Computed values

PBE+D3(BJ) predicts that rhombohedral ordered AlTe0.25Se0.5S0.25 (R3m, rhombohedral) has a lowest optical phonon at the zone centre (negative if imaginary) of 22.27 cm⁻¹.
r2SCAN predicts that orthorhombic ordered PbHf0.5Ti0.5O3 (Amm2, orthorhombic) has a lowest optical phonon at the zone centre (negative if imaginary) of -50.70 cm⁻¹.
PBEsol predicts that tetragonal tungsten disilicide (+1% uniaxial strain along [001]) has a lowest optical phonon at the zone centre (negative if imaginary) of 261.6 cm⁻¹.
PBE gives rhombohedral Cl1 Cs2 F1 (R-3m, rhombohedral) a lowest optical phonon at the zone centre (negative if imaginary) of 42.26 cm⁻¹.